Simulation summary

Q: What does r²SCAN+rVV10 give for a 2D SnSiSeTe sheet with the SnS prototype structure, Si and Se on the upper face and Sn and Te on the lower face (initialized with a polar distortion and relaxed) (remark: not checked against measurements; another form is lower than the polar one)?
A: The valence band top relative to E_vac above the layer, at k = 0.80 k_X on Γ–X is -5.370 eV and the CBM energy at the Y point referenced to the top-surface vacuum level is -4.344 eV.

Task: estimate the HSE06 at r²SCAN's lattice result for a pair made of a substitutional Te impurity at the As site and an interstitial H atom in AlAs (0 charge state, C_3v configuration).
Answer: bond length r(H–Al) at the defect centre (64-site cell, one-point Brillouin-zone sampling) 1.677 Å

Task: estimate the optB86b-vdW on r²SCAN geometries result for Rh hopping between interstitial positions in tetragonal Ta in P4_2/mnm, #136 (remark: the same calculation in r2SCAN missed its lab check).
Answer: height of the highest saddle point above the substitutional configuration of the diffusing atom 4.32 eV

Task: estimate the ωB97X-D3(BJ) result for the oxidative addition reaction Ru(CH2CHCHCH2)(CO)2 + H2O → RuH(CH2CHCHCH2)(OH)(CO)2 in the gas phase.
Answer: entropy change from separated reactants to the transition state on the singlet potential energy surface at 298 K and 1 bar -152.6 J/(mol K) and ZPE correction to the singlet barrier height measured from the isolated reactants -2.2 kJ/mol

Q: What does PBEsol give for the band of the Si-H stretch of SiH bonded to Ge and two Si (one mode per cell) at the reacting site after the step AsH3(g) → AsH2* + H* (at two bonded surface atoms (bare Ge and bare Ge)) on otherwise H-covered Si(110) (1.3 nm² cell) (remark: the product may have lower forms)?
A: The harm. freq. is 2077 cm⁻¹.

Task: estimate the r²SCAN result for Zn transport along the coincidence interface of Cu(111) with Ti(0001) (4:3 coincidence cell, rotation angle 30°, Ti strained by -0.6% and -0.6%) (remark: this method missed its lab check; an idealized interface).
Answer: diffusion barrier of the Zn_CuV_Cu pair along [-101] 0.78 eV and diffusion barrier of the Zn_CuV_Cu pair along [1-21] 0.78 eV

Task: estimate the HSE06-D3(BJ)//r²SCAN+rVV10 with a CCSD(T) cluster correction result for the etch step (*CH2)SiF3 + HF(g) + H2O(g) → *CH3 + H2O(g) + SiF4(g) (HF breaking the last Si-C back bond, with H2O as the proton's relay) on α-cristobalite SiO2(101) with 4.9 single silanols per nm² (1.63 nm² cell) (remark: not checked against measurements).
Answer: ΔE_ads of the co-adsorbed reactant pair (negative if favorable) -1.27 eV, ΔE_rxn with reactants and products at infinite separation -1.08 eV, reaction energy from separated reactants to adsorbed products -1.74 eV and E(both gaseous products desorbed) − E(both adsorbed) 0.66 eV

Task: estimate the PBEsol ΔSCF on r²SCAN+rVV10 geometries result for a surface Hf atom (bonded to 3 O and 4 F, and to N of the adsorbate; 1.8 Å below the adsorbate-free surface's top heavy atom) beside intact adsorbed NMe3 on HfO2(-111) (monoclinic, fluorinated, F coverage 18.3 nm⁻²) (coverage 0.76 × 10¹⁴ cm⁻²) (remark: its lab check passed, but had no case like this; the surface is metastable, as it has a lower form; a bond of the surface opens; less sure for a transition metal in a compound).
Answer: ΔBE(Hf 4f7/2) vs. the substrate peak 1.03 eV